formula & symmetry & case & method & remark & γ_surf [J/m²] \\
\hline
InAlP2 & P-4m2 & (100) surface, 6.0 Å film & LDA & doubtful: it includes the strain energy of another functional's geometry & 0.98 \\